We ran r2SCAN meta-GGA on an O atom (neighbours Zn at 1.95 Å (which has 4 O), Zn at 1.96 Å (4 O), In at 2.07 Å (4 O); 2.32 Å from the defect) at an O vacancy (charge +1; the missing O was bonded to 1 In, 1 Ga and 2 Zn; nearest metals Ga at 1.8 Å, Zn at 1.9 Å, In at 2.5 Å, Zn at 2.8 Å and Ga at 3.6 Å) in amorphous InGaZnO4 (cooled at 3 K/ps) (remark: a learned potential made the glass; it may ionize in a larger cell; this form is never the stable one in HSE06) and found that its net s spin on the atom (in its PAW sphere) is 0.009 electrons and its net p spin on the atom (in its PAW sphere) is 0.066 electrons.